Within PBE0, thulium orthoferrite (Pnma, #62) is found to have a static dielectric constant of 26.0.
CaCuO₇P₂ (P2₁/c, #14) was studied in r2SCAN+U, with HSE06's ε∞, where its static dielectric constant equals 7.6. When it is measured, the static permittivity is 7.33 (ceramic, at microwave frequency).